harmonic transition-state theory on RPBE//rev-vdW-DF2 gives the reaction N2H4* → NH2NH* + H* on Mo(321) precovered with 10.8 F per nm² (1.11 nm² cell) (remark: the layer rearranges into a higher form than its reference, and a lower one may exist) a log10 of the forward rate constant in s⁻¹ (200 °C) of 3.8, a log10 of the forward rate constant in s⁻¹ (300 °C) of 5.3 and a log10 of the forward rate constant in s⁻¹ (400 °C) of 6.3.
harmonic transition-state theory on optB88-vdW//rev-vdW-DF2 gives the reaction Ir(CH2CHCH2)3* → Ir(CH2CHCH2)2(CH2CCH2)* + H* on Ir(111) precovered with 3.1 CH2CHCH2 per nm² (1.61 nm² cell) (remark: the same calculation in rev-vdW-DF2 missed its lab check on clean surfaces' barriers; may be too fast, as any rise to the separated fragments isn't counted) a log10 of the forward rate constant in s⁻¹ (200 °C) of 7.2, a log10 of the forward rate constant in s⁻¹ (300 °C) of 8.3 and a log10 of the forward rate constant in s⁻¹ (400 °C) of 9.2.
harmonic transition-state theory on r2SCAN+rVV10//rev-vdW-DF2 gives the reaction Rh(acac)(cod)* + O* → Rh(cyclo[CH2CH2CHCHCH2CHCHCH])(acac)* + OH* on Rh(211) precovered with 7.9 O per nm² (1.78 nm² cell, acac: acetylacetonate, cod: 1,5-cyclooctadiene) (remark: the same calculation in rev-vdW-DF2 missed its lab check on clean surfaces' barriers; the surface itself rearranges; the layer rearranges into a higher form than its reference, and a lower one may exist; the slab's lower magnetic state isn't used; may be too fast, as any rise to the separated fragments isn't counted) a log10 of the forward rate constant in s⁻¹ (200 °C, per site at unit coverages) of -6.3, a log10 of the forward rate constant in s⁻¹ (300 °C, per site at unit coverages) of -2.9 and a log10 of the forward rate constant in s⁻¹ (400 °C, per site at unit coverages) of -0.4.